Calculated properties

formula & space group & case & method & remark & result & experiment \\
\hline
rocksalt MgO/BeO (111) superlattice & - & 2 and 1 cation planes in turn, stress-free, space group Pc, pseudocubic axes a ≤ b ≤ c, single domain at 0 K and fixed strain & DFT (LDA) & not checked against measurements; the rock-salt cell is probably only metastable; the rock-salt cell is far from its ideal form; functionals give different space groups; r2SCAN+rVV10 misses the rise in permittivity seen in real (Be,Mg)O films & out-of-plane εr between E = ±1 MV/cm 9.74; polarization induced by 1 MV/cm (normal to the layers, in the stiffer sense) 0.77 μC/cm²; energy density stored at 1 MV/cm (normal to the layers, in the stiffer sense) 0.38 J/cm³; polarization induced by 1 MV/cm (normal to the layers, in the softer sense) 0.77 μC/cm²; energy density stored at 1 MV/cm (normal to the layers, in the softer sense) 0.39 J/cm³ & - \\
perovskite SrTiO3 with 1 Ba for Sr in 4 formula units & - & (001) film clamped to the lattice of SrVO3, space group Cmm2, pseudocubic axes a ≤ b & DFT (LDA) & the same calculation in PBEsol on the r2SCAN+rVV10 structure missed its lab check; for one orientation of the dopants & a-axis high-frequency permittivity ε∞ 6.33; b-axis optical permittivity 6.26; ε∞ along c 5.65 & - \\
elementary step W(CH2)(CH3)* + * → W(CH3)* + CH2* on tetragonal WSi2(112) with Si termination & - & - & RPBE//rev-vdW-DF2 & this method puts whole depositions too far uphill; the surface itself rearranges & surface reaction energy ΔE, each adsorbate in its own cell 0.07 eV & - \\
aqueous oxidation of the Ge-Ge bond of GeH3-GeH3 (a cluster model of germanium) by H2O2 & - & oxidation in a single elementary step, 1 molar etchant, 3 more waters included explicitly & LC-ωPBE-D3(BJ)/SMD//B3LYP-D4 & this method missed its lab check; the change with temperature is unreliable; B3LYP-D4 and ωB97M-V disagree, so the saddle may be misplaced; ωB97M-V's barriers for Ge and SiGe are far above those from measured etch rates & log10 of the Eyring rate constant per bond (s⁻¹) at 80 °C and 1 M etchant -20.0 & - \\
NH3 adsorbed on the fluorinated m-ZrO2(-111) surface with a surface F density of 18.0 nm⁻² & - & not dissociated, surface concentration 0.75E14 cm-2 & r²SCAN+rVV10 & not checked against measurements; the surface is metastable, as it has a lower form; a bond of the surface opens & adsorption energy, negative when adsorption is favourable -1.35 eV & - \\
the gas-phase ion-pair formation e⁻ + GaMe(CF3) → GaMe⁺ + CF3⁻ + e⁻ & - & - & r²SCAN-D4//ωB97X-D3(BJ) & not checked against measurements & minimum energy thermochemically required for the reaction at 0 K 7.68 eV & - \\
wurtzite AlN co-doped with Ca (4.17% of cation sites) and V (2.08% of cation sites) & - & σ = 0, single SQS configuration, Al45Ca2VN48 & r²SCAN+rVV10 & - & average Born effective charge of N perpendicular to the c axis -2.55 e; mean c-axis Born effective charge of N -2.71 e & - \\
Ta(N(CH3)2)5(NH3) adsorbed on N-terminated ε-TaN(10-11) & - & - & optB88-vdW//rev-vdW-DF2 & the same calculation in rev-vdW-DF2 missed its lab check; some starts fell apart, so it may be short-lived & formation energy taking Ta(s), CH4(g), NH3(g) and H2(g) as the reference states 5.80 eV & - \\
elementary step C2H5* + * → C2H4* + H* on NiSi2(111) with Si termination & - & - & harmonic transition-state theory on RPBE//rev-vdW-DF2 & - & decadic logarithm of the forward rate coefficient in s⁻¹ at 200 °C -4.2; decadic logarithm of the forward rate coefficient in s⁻¹ at 300 °C -1.2; decadic logarithm of the forward rate coefficient in s⁻¹ at 400 °C 1.0; log10 of the site-normalized backward rate constant in s⁻¹ at unit coverages, 300 °C 4.3 & - \\
Hf(MeCp)2Me(OMe) adsorbed on α-cristobalite SiO2(101) with 2.4 OSiMe3 and 2.4 OH per nm² & - & coverage 0.61 per nm², intact & r²SCAN+rVV10 & one of several forms of this termination & deformation energy of the substrate 0.06 eV; deformation energy of the adsorbate 0.07 eV; interaction energy between the distorted adsorbate and distorted surface -0.87 eV; nonlocal dispersion contribution to the adsorption energy -0.69 eV & - \\
amorphous phase of Al2O3 & - & reaction Al-O + HBr → Al-Br + H-O of one molecule with one Al-O bond, for cleavage of one 1.77 Å bond selected for a low transition-state energy, where the attacked Al has 4 O neighbors and the departing O has 3 Al neighbors, with angles of 91° and 138° to the bond at that O & PBE0-D3(BJ) on r²SCAN+rVV10 geometries & a learned potential made the glass; the molecule falls apart with no barrier; the attacked bond doesn't fully break & theoretical Γ-point electronic gap of the cell in the reaction's final state 6.04 eV & - \\
amorphous InGaZnO4 & - & O atom (bonded to 2 In, 1 Ga and 1 Zn; 2.74 Å from the defect) at an O vacancy holding one H (charge -1; as H on metal; the missing O was bonded to 2 Ga and 1 Zn; nearest metals Ga at 1.9 Å, Zn at 2.1 Å, Ga at 2.7 Å, Ga at 3.1 Å and Zn at 3.4 Å) & HSE06 on r²SCAN geometries & such values missed their lab check; a learned potential made the glass; it may ionize in a larger cell; metals trap two of the electrons, and in HSE06 such forms are almost never as stable as charge +1 & ¹⁷O quadrupolar coupling constant C_Q -2.55 MHz & - \\
amorphous 4:2:3 indium-gallium-zinc oxide & - & O atom (neighbours Ga at 1.86 Å (which has 4 O), Ga at 1.87 Å (4 O), In at 2.18 Å (6 O)), quenched sample no. 3, free of defects & r²SCAN ΔSCF & not checked against measurements; a learned potential made the glass & EB(O 1s) − ⟨EB(O 1s, defect-free film)⟩ 0.26 eV & - \\
step in which adsorbed MoI4 and adsorbed SiI3 react to give adsorbed MoI3 and adsorbed SiI4 on Si-terminated Mo3Si(110) & - & - & rev-vdW-DF2 & this method missed its lab check; close to its periodic image, so may depend on the cell's size & reaction barrier referenced to the separately adsorbed reactants 0.91 eV & - \\
gas-phase reaction WO2Cl2 + NH3 → WO2Cl(NH2) + HCl & - & - & r²SCAN-D4//PBE0-D3(BJ) & not checked against measurements; the barrier from the reactants' complex may be much higher & single-step enthalpy of the transition state relative to separated reactants at 298 K 51.2 kJ mol⁻¹ & - \\
clean Ru(0001) surface & - & reaction TiCl4 → TiCl3* + Cl* at a full inhibitor layer of aniline (bound by aniline → C6H6N* + ½ H2; 1.9 per nm²), slab cell with a surface area of 1.57 nm² & optB88-vdW//r²SCAN+rVV10 & not checked against measurements & transition-state energy relative to the separated reactants -2.20 eV; activation barrier from the adsorbed state 0.06 eV; ETS(inhibited) − ETS(uninhibited), each at its best site 0.48 eV; adsorbed-product state energy with respect to the isolated reactants -2.32 eV & - \\
amorphous Si3N4 with 4.3 NH2 and 4.3 NH per nm² & - & tricarbonyl(trimethylenemethane)ruthenium adsorbed on a full inhibitor layer of 2,2,6,6-tetramethyl-3,5-heptanedione (enol) (bound by Hthd + NH2* → C11H19O2* + NH3; 1.7 per nm²), 1.16 nm² cell & HSE06-D3(BJ)//r²SCAN+rVV10 & not checked against measurements; one patch of a glass that a learned potential made; the slab has a lower form & molecular adsorption energy (negative if bound) -0.51 eV & - \\
hydroxylated cubic bixbyite In2O3(111) with 3.4 bridging OH groups per nm² & - & reaction OH* + aniline → NHPh* + H2O (surface group's replacement), lateral cell area of 1.78 nm² & rev-vdW-DF2//r²SCAN+rVV10 & not checked against measurements; a higher saddle may lie on the way; the product isn't quite the equation's & activation energy from the adsorbed state 0.65 eV; transition-state energy relative to the separated reactants -0.66 eV; Ea,rev (from adsorbed products) 0.02 eV; overall barrier height, largest energy difference between any state and a later, higher one, counting desorption 1.73 eV & - \\
Ir (111) & Fm-3m & - & RPBE//rev-vdW-DF2 & not checked against measurements & work function φ 5.33 eV & Ir (fcc, Fm-3m): work function = 5.76 eV (single crystal, (111) face, field emission retarding potential) \\
periclase (MgO) & - & Cl on the O site, q = +1, n_def = 1 × 10²⁰ cm⁻³, no scattering by free carriers & PBEsol (partly with r²SCAN force constants) + T-matrix and Boltzmann transport & the same calculation in r2SCAN missed its lab check on dopants that give free carriers & mode-averaged phonon scattering rate at 2 THz due solely to defect-induced mass disorder 0.063 ns⁻¹; mode-averaged phonon scattering rate at 3 THz due solely to defect-induced mass disorder 0.35 ns⁻¹; mode-averaged phonon scattering rate at 4 THz due solely to defect-induced mass disorder 1.2 ns⁻¹; mode-averaged phonon scattering rate at 6 THz due solely to defect-induced mass disorder 9.3 ns⁻¹; mode-averaged phonon scattering rate at 8 THz due solely to defect-induced mass disorder 21 ns⁻¹; mode-averaged phonon scattering rate at 12 THz due solely to defect-induced mass disorder 20 ns⁻¹ & - \\
single adsorbed Mo atom on Mo(110) surface-alloyed with Pb to 25% of the top layer & - & - & r²SCAN+rVV10 & the added element's arrangement is assumed & d_min(adatom–Mo) at the saddle point of the lowest-energy hopping path 2.17 angstrom; adatom height at the transition state of the easiest hop, relative to the clean surface's outermost atom 1.21 angstrom; q_Bader at the saddle point of the easiest hop 0.18 e; magnitude of the adatom's Hirshfeld spin moment at the transition state of the lowest-barrier hop 1.79 μ_B & - \\
hydroxylated wurtzite ZnO(0001) surface with 5.6 OH per nm² in bridge sites & - & surface Zn atom (bonded to 3 O, and to C of the adsorbate; 1.0 Å below the adsorbate-free surface's top heavy atom) beside reacted InMe3 (split into C2H6In (on O) and CH3 (on Zn)), at a coverage of 0.92/nm² & r²SCAN ΔSCF on r²SCAN+rVV10 geometries & its lab check passed, but had no case like this; the slab has an unscreened polarization field; the slab's own field lowers the top's lines by roughly 0.2 eV against the substrate's; its calibration, in a metal, may not carry over; other products may be lower & Zn 2p3/2 binding energy (referenced to the vacuum level of the adsorbate-free surface, calibrated to one measured line) 1024.00 eV & - \\
M-phase (P21/c) HfO2 (100) film with 6 layers of metal ions and vacuum on both sides & - & 2 × (O → 2 F) per face per cell, cell area 27 Å² & one-shot HSE06 on r²SCAN+rVV10 orbitals and geometries & not checked against measurements; the k-mesh can miss a band edge & average ionization potential of the two surfaces 7.98 eV; depth of the conduction band minimum below the vacuum level, averaged over both faces 2.26 eV; theoretical band gap Eg (counting any surface states) 5.71 eV & - \\
clean TiN (100) facet & - & tricarbonyl(trimethylenemethane)ruthenium adsorbed on a full inhibitor layer of pyridine (bound by pyridine → C5H4N* + ½ H2; 4.5 per nm²), less one molecule per cell,, 1.78 nm² slab cell, gas phase at 10 Pa & transition-state theory on optB88-vdW//r²SCAN+rVV10 & not checked against measurements; with estimated vibrations & common logarithm of the fraction of sites occupied by the intact molecule at equilibrium at 250 °C, disregarding reactions -8.7 & - \\
formation of the Ti(OH)3⁺/Cl⁻ ion pair in electron collisions with free TiCl(OH)3 molecules & - & - & r²SCAN-D4//ωB97X-D3(BJ) & not checked against measurements & minimum energy thermochemically required for the reaction at 0 K 8.06 eV & - \\
gaseous [In(OH)]2 & - & - & PBE0-D3(BJ) & - & permanent electric dipole moment 0.00 D; HOMO energy level -5.72 eV; theoretical HOMO-LUMO energy gap 4.81 eV; ZPE 68.4 kJ mol⁻¹; standard absolute molar entropy, 298 K 348 J/(mol K); harmonic frequency of the strongest IR band 376 1/cm & - \\
C2H2 adsorbed on Ni/Si-terminated NiSi(010) (axes b < a < c) & - & - & RPBE//rev-vdW-DF2 & the same calculation in rev-vdW-DF2 missed its lab check on binding energies & adsorption free energy in the harmonic approximation at 200 °C and 10 Pa -0.86 eV; adsorption free energy in the harmonic approximation at 300 °C and 10 Pa -0.60 eV; adsorption free energy in the harmonic approximation at 400 °C and 10 Pa -0.34 eV & - \\
bare TiC(100) & - & HfCl4 adsorbed on a full inhibitor layer of butanethiol (bound by BuSH → C4H9S* + H*; 2.5 per nm²), less one molecule per cell,, 1.21 nm² cell & transition-state theory on optB88-vdW//r²SCAN+rVV10 & not checked against measurements; with estimated vibrations & Arrhenius Ea for molecular desorption at 250 °C 2.80 eV; log10[k_des,mol (s⁻¹)] at 150 °C -15.6; log10[k_des,mol (s⁻¹)] at 250 °C -9.2; log10[k_des,mol (s⁻¹)] at 350 °C -4.9 & - \\
third intermediate in the aqueous cleavage of the B-O bond of B(OH)F-OSi(OH)3 (a cluster model of borosilicate glass) by water & - & 3 further explicit waters, in pure water, associative path; at this point: adduct & B3LYP-D4/C-PCM & - & B(central)–O(leaving) bond length 1.570 angstrom & - \\
Ti-substituted Pca2₁ ZrO2, 9.38% of cation sites & - & stress-free, single Zr29Ti3O64 special quasirandom structure, collective polarization reversal through the Pbcm intermediate with oxygen crossing the cation planes & HSE06 on r²SCAN+rVV10 geometries & - & theoretical band gap Eg (at the transition state) 4.69 eV & - \\
H-covered Si0.75Ge0.25(001) 2×1 surface, epitaxially strained by −1.0% to match Si & - & reaction GeH4(g) + H* → GeH3* + H2(g) (exchange with a surface group; the molecule's Ge atom gives one of its own H atoms to the leaving group, and takes the surface's) at a surface Si atom, lateral cell area of 2.36 nm² & r²SCAN+rVV10 & not checked against measurements; a higher saddle may lie on the way; one random arrangement of the alloy; other bonds change too & activation energy from the adsorbed state 2.08 eV; transition-state energy relative to the separated reactants 1.89 eV; Ea,rev (from adsorbed products) 2.22 eV; overall barrier height, largest energy difference between any state and a later, higher one, counting desorption 2.08 eV & - \\
Si28B6P4O75 model of BPSG with three B and two P for every 14 Si & - & reaction P=O + H2O → P(OH)-OH of one molecule with one P=O bond, at one 1.45 Å bond picked as typical, with the attacked P bonded to O at 1.45, O at 1.57, O at 1.57 and O at 1.58 Å, and the double bond's O to P at 1.45 Å, the 1st of 2 such & PBE0-D3(BJ) on r²SCAN+rVV10 geometries & the same calculation in r2SCAN+rVV10 missed its lab check on reaction energies; the glass is a bond-switching model & reaction energy ΔE referenced to the isolated molecule and the bare glass, negative if favorable 0.04 eV & - \\